Simulation summary

Formula, Theory, Result
Ta with S in solid solution (450 K), r²SCAN, ΔG_seg at grain boundaries -3.701 eV; lowest site segregation energy ΔE_seg -3.437 eV; excess volume per solute atom 18.387 Å^3
monolayer CdPSe₃ stacked on monolayer WTe₂, r2SCAN+rVV10 with HSE06 band edges, conduction band offset Ec(CdPSe₃) − Ec(WTe₂) -0.266 eV